DFT results

## BaSr2TiMoO8 in R3m, No. 160
HSE06 hybrid DFT results
remark: doubtful: it includes the strain energy of another functional's geometry
E_mix (ref. Ba3TiMoO8 and Sr3TiMoO8, both R3m): 6.974 meV atom⁻¹